Calculated properties

Si(100)-(2×1), with one H on each dimer atom, etch step (*Si)2(*SiH)SiH + H(g) → (*Si)2SiH2 + *SiH• (H• breaking the Si-Si dimer bond; biaxially strained by +2%), 1.23 nm² cell; r2SCAN+rVV10; dipole change Δμ per cell along the outward surface normal (adsorbed-product state minus starting surface): 0.00 e Å
bare α-quartz SiO2(0001), dangling bonds closed as Si–O–Si bridges, etch step (*O)SiF3 + HF(g) → *OH + SiF4(g) (HF breaking the last Si-O back bond; once the site has reacted with 3 HF), 1.44 nm² cell; r2SCAN+rVV10; Δμ⊥ per cell (initial surface → TS, outward positive): -0.34 e Å; outward surface dipole change per cell from before to after the step, with any gas-phase product removed: 0.17 e Å
uncovered AlN (10-10) crystal face, etch step *AlCl2 + HCl(g) → *AlCl2-Cl + H (on 1 N), where Cl is shared with Al (HCl splitting its H-Cl bond; once the site has reacted with 2 HCl), 0.93 nm² cell; r2SCAN+rVV10 (remark: the molecule first splits at other atoms; the reference surface relaxed to a lower form; the saddle covers only a later part of the step; the site starts with other ligands than the equation's); Δμ⊥ per cell (initial surface → TS, outward positive): 0.02 e Å
clean Si(001)-2×1, with its top layer of P, neutral In atom on Si's site, 2.36 nm² cell; r2SCAN+rVV10; change in the cell's outward dipole (with In in the second atomic layer, from the slab with In in the ninth atomic layer): -0.07 e Å; change in the cell's outward dipole (with In in the third atomic layer (between the dimer rows), from the slab with In in the ninth atomic layer): -0.02 e Å; change in the cell's outward dipole (with In in the fourth atomic layer (between the dimer rows), from the slab with In in the ninth atomic layer): 0.07 e Å; change in the cell's outward dipole (with In in the fourth atomic layer (under a dimer row), from the slab with In in the ninth atomic layer): -0.03 e Å; change in the cell's outward dipole (with In in the sixth atomic layer, from the slab with In in the ninth atomic layer): -0.06 e Å
(100)-oriented germanium (2×1 surface, 1 OH + 1 H on each dimer, all OH on one side of the dimer row), etch step (*Ge)2(*GeH)Ge(OH) + HCl(g) → (*Ge)2GeCl(OH) + *GeH2 (HCl breaking the Ge-Ge dimer bond), at the Ge that starts bonded to O at 1.80, Ge at 2.44, Ge at 2.45 and Ge at 2.51 Å, whose 2.51 Å bond breaks, 1.28 nm² cell; r2SCAN+rVV10; Δμ⊥ per cell (initial surface → TS, outward positive): -0.45 e Å; Hirshfeld charge on the reacting Cl atom at the transition state: -0.23 e; Hirshfeld charge on the reacting H atom at the transition state: -0.04 e; dipole change Δμ per cell along the outward surface normal (adsorbed-product state minus starting surface): -0.06 e Å
amorphous Ta2O5 surface with 4.7 OH groups per square nanometer, reaction O-AlMe2* + H2O → O-AlMe(OH)* + CH4 (co-reactant's ligand exchange; following O-H* + AlMe3 → O-AlMe2* + CH4; the grafted Al is bonded to one O and one OH of the surface), 1.27 nm² cell; r2SCAN+rVV10 (remark: one patch of a glass that a learned potential made); Δμz per cell (z outward, surface after the step minus surface before, any gaseous product removed): 0.27 e Å
H-capped 4H-SiC(11-20), neutral S atom on C's site, 1.07 nm² cell; r2SCAN+rVV10; change in the cell's outward dipole (with S in the second atomic layer, from the slab with S in the fifth atomic layer): -0.53 e Å; change in the cell's outward dipole (with S in the third atomic layer, from the slab with S in the fifth atomic layer): 0.02 e Å